First-principles data

At the DFT (PBE) level, La₂ScAlO₆ (P6̄m2, No. 187) shows a cell parameter a of 3.763 angstrom, a lattice parameter c of 11.86 angstrom, a crystal density of 5.090 g/cm^3 and an average nearest-neighbor distance of 2.060 angstrom.

In the lab, MoN (hexagonal) shows a density of 9.18 g/cm³ (theoretical density). According to DFT (PBE), NiAs-type molybdenum mononitride has a cell parameter a of 2.862 angstrom, a lattice parameter c of 5.685 angstrom, a crystal density of 9.057 g/cm^3 and an average nearest-neighbor distance of 2.179 angstrom.